Crystal & Symmetry & Theory & Result & experimental value \\
\hline
Na2CO3 & C2/m & r2SCAN & density 2.61 g/cm³; energy relative to the most stable decomposition products -234 meV atom⁻¹; cohesive energy E_c 4.92 eV per atom & density 2.533 g/cm³ (given as specific gravity), cohesive energy 2809.5 kJ/mol, or 4.8531 eV per atom (enthalpy of atomisation at 298.15 K) \\
NaLiCrO4 & Cmcm & r2SCAN & density 2.88 g/cm³; cohesive energy E_c 4.58 eV per atom & - \\
RbSb3O4Cl2 & Amm2 & r2SCAN & density 4.93 g/cm³; energy relative to the most stable decomposition products 59 meV atom⁻¹; cohesive energy E_c 3.69 eV per atom & - \\
PaTaC2 & R-3m & r2SCAN & density 13.53 g/cm³; energy relative to the most stable decomposition products 42 meV atom⁻¹; cohesive energy E_c 8.07 eV per atom; electronic density of states at the Fermi level N(E_F) 0.41 per eV per atom & - \\